First-principles data

Calculations on Al on Si's site next to interstitial O in diamond cubic Si (Fd-3m) (charge 0, spin 1/2, about Cs symmetry, nucleus: Si with 4 Si at 2.36 to 2.37 Å, 3.66 Å from the atom with the most spin, mean of 2 alike) with DD-PBE0 on HSE06 geometries (remark: this charge is never the stable one; probably depends on the cell's size; sensitive to the k-mesh) yield a Voronoi spin population of the atom of 0.022 electrons.